DFT results

When Mg<sub>3</sub>ZnCdO<sub>5</sub> in P2/m is calculated with PBEsol+U (remark: doubtful: it includes the strain energy of another functional's geometry), the energy of mixing from Mg3Zn2O5 and Mg3Cd2O5 in the R-3m structure is 24.50 meV/atom.